First-principles data

m-hafnium oxide, Mg_Hf–Ti_Hf center, spin-polarized, total moment 0 μB at charge state 0 and 1 μB at charge state -1, not the lowest-energy structure but a metastable one at charge state 0; HISS (remark: may be a broken-symmetry spin state; one charge is never the lowest (negative U); this method missed its lab check); ε(0/-) − Ev: 1.16 eV; Ec − ε(0/-): 5.42 eV
CuAu-ordered Ga0.5Al0.5As (P-4m2), Re_Al, ordered alloy; DFT-HSE06 (remark: spin-orbit coupling matters here, and is left out; less sure for a partly filled d or f shell); ε(+/0) − Ev: 0.55 eV; Ec − ε(+/0): 1.30 eV
single interstitial Mg atom in a-SiOCN:H with 11% H, ensemble mean over amorphous models, lowest-energy site in each; HSE06 on r2SCAN geometries (remark: not checked against measurements; the glass is a bond-switching model); ε(2+/0) − Ev: 2.64 eV
β-Si3N4 (P63/m), Al on Si's site next to Mg on Si's site, in its lowest form at each charge; HSEsol (remark: not checked against measurements); ε(0/-) − Ev: 0.48 eV; pressure dependence of the (0/-1) level above EV, d(ET − EV)/dP: 1 meV/GPa; pressure coefficient of the (0/-1) transition level relative to the conduction band, as depth below the CBM: 13 meV/GPa
4H-silicon carbide (P6_3mc), Ge_Si–V_C center, on the hexagonal site of Si and the quasi-cubic site of C, magnetic moment 0 μB at charge 0 and 1 μB at charge -1, metastable configuration at charge -1; DFT-HSE06; ε(0/-) − Ev: 2.68 eV; Ec − ε(0/-): 0.46 eV
tetragonal rutile tin dioxide, Ta_Sn–V_Sn center, minimum-energy configuration at every charge state; DFT-HSE06 (remark: not checked against measurements); ε(2-/3-) − Ev: 2.10 eV; pressure dependence of the (-2/-3) level above EV, d(ET − EV)/dP: 8 meV/GPa; pressure coefficient of the (-2/-3) transition level relative to the conduction band, as depth below the CBM: 47 meV/GPa
ordered Hf0.5Zr0.5O2 (Pc), Sc_Hf–V_O center, O site, 2 Hf + 1 Zr neighbours at a mean 2.11 Å, net moment 1 μB at charge 0 and 0 μB at charge -1, metastable form at charge -1; DD-r2SCAN; ε(0/-) − Ev: 4.90 eV; Ec − ε(0/-): 1.43 eV
one excess Pt atom in hydrogenated a-SiN at 20 at.% H, ensemble mean over amorphous models, lowest-energy site in each; PBEsol on r2SCAN geometries (remark: not checked against measurements; the glass is a bond-switching model; charge or spin leaves the guest in some cells; an electronic state is unsure); ε(2+/0) − Ev: 0.39 eV